## Ru2Ge3 (P-4c2), Fe substituting for Ge (5-fold site), 1 in 24
DFT (r2SCAN) results
a: 5.744 Å
unit cell dimension c: 9.238 Å
avg. dopant–NN distance (2 neighbors): 2.451 Å
relative change in mean atomic volume: -0.151 %